First-principles data

r2SCAN predicts that MgYPdRh in F-43m has a theoretical density of 7.386 g cm⁻³, a mean nearest-neighbour distance of 2.866 angstrom, a cell length a of 6.620 angstrom and a mean bond length between the Rh site and its 8 nearest neighbours of 2.866 angstrom.